Calculated properties

r2SCAN predicts that Na_Cr in cubic Cr2Ta (Fd-3m, #227) (1 of 16 replaced) has a substitution energy of 4.60 eV. HSE06 predicts that Se substituting for Br (site 4 of 5) in Y6NiBr10 (P-1) (1 in 20) has a substitution energy of 0.78 eV. r2SCAN gives As_Ge (next to 3 Si and 1 Sn) in monoclinic SnSi5Ge6 (P2, #3) (1 of 12 replaced) (remark: doubtful) a substitution energy of 0.49 eV. SevenNet-l3i5 (machine-learned potential) gives Hg_Ag in cubic TiAg3NaTe4 (P-43m, #215) (1 of 12 replaced) a substitution energy of 0.23 eV. PET-OMat-S (machine-learned potential) gives Ni_Hf in cubic Hf3N4 (1 of 12 replaced) a substitution energy of 6.86 eV. LDA gives B substituting for N in SiN2 (Pa-3) (1 in 16) (remark: doubtful: it includes the strain energy of another functional's geometry) a substitution energy of 5.20 eV. PBEsol predicts that Ag_Na in tetragonal NaRbS (P4/nmm, #129) (1 of 8 replaced) has a substitution energy of 1.39 eV. r2SCAN predicts that Al_Pt in rhombohedral PtTe (R-3m, #166) (1 of 14 replaced) (remark: doubtful: it includes the strain energy of another functional's geometry) has a substitution energy of 0.42 eV. PBEsol predicts that In substituting for Ge in ThFe2Ge2 (I4/mmm) (1 in 10) has a substitution energy of 2.05 eV. PET-OMat-S (machine-learned potential) gives Mo_Ir in tetragonal IrNb (P4/mmm, #123) (1 of 16 replaced) a substitution energy of 1.87 eV. PET-OMat-S (machine-learned potential) predicts that Li_Cu (6-fold site) in rhombohedral FeCuSb (R-3m, #166) (1 of 8 replaced) has a substitution energy of -0.34 eV. PET-OMat-S (machine-learned potential) gives Ni_Cd in zinc-blende CdS (1 of 16 replaced) a substitution energy of 1.69 eV. r2SCAN+rVV10 gives S_N (next to 1 C) in rutile-like CoC4N6 (1 of 24 replaced) (remark: doubtful: it includes the strain energy of another functional's geometry) a substitution energy of 1.49 eV. HSE06 gives S_Se in hexagonal Pb3Zr5Se (P6_3/mcm, #193) (1 of 4 replaced) a substitution energy of -0.76 eV. MACE-MPA-0 (machine-learned potential) gives Fe_Co in tetragonal Pt3Co (I4/mmm, #139) (1 of 8 replaced) a substitution energy of -0.57 eV. r2SCAN+rVV10 predicts that Sn_Ga (site 3 of 5) in monoclinic Ga5P4Sb (Cm, #8) (1 of 15 replaced) has a substitution energy of 1.90 eV.